Computed values

V3Pb in P63/mmc, +0.5% biaxial strain in the (0001) plane by LDA → electronic density of states near the Fermi level (within about 0.2 eV) 1.399 states/eV per atom
titanium disulfide (TiS2) in P-3m1, no. 164, biaxially strained by +1.5% in the (0001) plane by PBE+D3(BJ) (remark: without LO-TO splitting) → highest phonon wavenumber at q = 0 (without LO–TO splitting) 369 cm-1
BaCaSn2O6 in P4/mmm by SevenNet-l3i5 (machine-learned potential) → V/N 14.1 Å³/atom
TaWCo6 in P4/mmm, -3.6% biaxial strain in the (001) plane, other dimensions held by GGA-PBEsol → ⟨d_NN⟩ 2.432 Å, d_min(Ta–first shell) 2.432 Å, distance from Ta to its farthest first-shell neighbor 2.503 Å
zinc silicon nitride (ZnSiN2) in P3m1, no. 156, ε_[0001] = -1%, uniaxial by WC → V/N 10.4 Å³/atom
CdMnSeTe in Cm, -0.75% uniaxial strain along [100] by GGA-PBEsol → distance from Cd to its farthest first-shell neighbor 2.805 Å, average strain perpendicular to the loading direction 0.255 %
Fe2ScLiO4 in P4/mmm, no. 123, external pressure of 4 GPa by GGA-PBE → (V − V_0)/V_0 -3.630 %
ordered Hf0.75Ti0.25S2 in P2/m, no. 10 by PET-OMAD-S+D3(BJ) (machine-learned potential) → modulus of rigidity (Hill average) 34.36 GPa, VRH Young's modulus 83.37 GPa, Poisson's ratio from the Hill-averaged bulk and shear moduli 0.213
mercury thiogallate (HgGa2S4) in Ama2, no. 40, biaxially strained by +1.2% in the (001) plane by r²SCAN → calculated energy band gap 1.04 eV; vs experiment: unstrained HgGa2S4 (I-4): band gap = 2.84 eV (300 K, same data interpreted as direct gap, unpolarized, optical measurements)
NbSi2 in I4/mmm, on the lattice of MoSi2 by SCAN → electronic density of states near the Fermi level (within about 0.2 eV) 0.291 states/eV per atom, average Fermi velocity 7.314 10⁵ m/s
Al4P2AsSb in P-42m, no. 111 by r²SCAN → cell length a 5.696 Å, lattice parameter c 5.704 Å, density 3.289 g/cc, ⟨d_NN⟩ 2.441 Å
W2SSe3 in P3m1, +0.75% biaxial strain in the (0001) plane by LDA → strain energy 1.775 meV atom⁻¹, mean in-plane stress (negative in compression) 1.978 GPa